Calculated properties

| Crystal | Space group | Case | Method | Result |
|---|---|---|---|---|
| WNbSe4 | No. 59 | - | r2SCAN | width of the photon-energy range with indefinite permittivity 0.04 eV; C* 2; L* 67; CIE a* -1; b* -2; smallest principal plasma frequency ħω_p 1.05 eV |
| BiAgCa | No. 186 | - | r2SCAN+rVV10 | calculated bandgap energy 0.09 eV |
| Bi4Cd3Ba2 | No. 64 | - | r2SCAN | atomic volume 32.3 Å³/atom |
| stannite InZn2CuS4 | - | - | r2SCAN | D_calc 4.46 g/cm³; formation energy ΔEcp relative to the most competing phases 5 meV per atom; cohesion energy 3.44 eV/atom |
| ZnBeTe2 | I-42d | - | r2SCAN with independent particles and HSE06's gap, at long wavelengths | independent-particle birefringence Δn in the long-wavelength limit 0.034; independent-particle refractive index in the long-wavelength limit 2.69 |
| GaAl4Sb5 | Imm2 | - | HSE06 with spin-orbit coupling | Rashba contribution to the spin texture at the valence band edge (HSE06) 0.00 % |
| Bi4CaO9 | No. 13 | (010) surface plane | r2SCAN | specific surface energy 0.59 J/m2 |
| Y3Zr2N4 | C2/m | - | r2SCAN | enthalpy of formation -1.71 eV/atom |
| InZnAsSe | No. 160 | - | DD-RSH-CAM with spin-orbit coupling | calculated DD-RSH-CAM Eg(min. direct) − Eg(fundamental) 0.00 eV |
| Sc3BO6 | No. 62 | - | r2SCAN | total magnetic moment per atom 0.00 μB/atom |
| wurtzite-derived Mg2PN3 | - | - | Boltzmann equation in r2SCAN | fraction of the phonon thermal conductivity carried by interband tunneling at room temperature (r2SCAN BTE) 1.46 %; κph anisotropy ratio (max/min, 300 K, r2SCAN-BTE) 1.40; lowest directional κL at room temperature (r2SCAN, phonon BTE) 22.60 W/(m·K); mean fractional phonon linewidth at room temperature from r²SCAN Boltzmann transport calculations 0.92 %; BTE-calculated mean phonon thermal conductivity κph at room temperature using the r²SCAN functional 27.63 W/(m·K) |
| GaSc2S | No. 63 | (010) surface plane | r2SCAN+rVV10 | work function φ 3.25 eV |
| Mg4Te3Se | P-4m2 | - | strained cells' stresses (r2SCAN+rVV10) | longitudinal modulus used as AMSET input 60 GPa |
| GaIrCa | No. 62 | - | r2SCAN | bulk modulus B 104 GPa |
| Ni4MgO8 | No. 166 | temperature: 300, grain: 1 | r2SCAN+U | four-phonon contribution to the total scattering rate of heat-carrying phonons at room temperature (BTE, r2SCAN+U) 3.0 %; Λ50 (r2SCAN+U phonon BTE, 300 K) 76.5 nm |
| Ni2CdTeO6 | No. 146 | - | r2SCAN+U | total magnetic moment per atom 0.00 μB/atom |